Calculated properties

hexagonal Sb2Te was studied in r2SCAN+rVV10, where its minimum Sb–Sb interatomic distance equals 2.92 Å and its first-neighbor distance r(Sb–Te) equals 3.01 Å.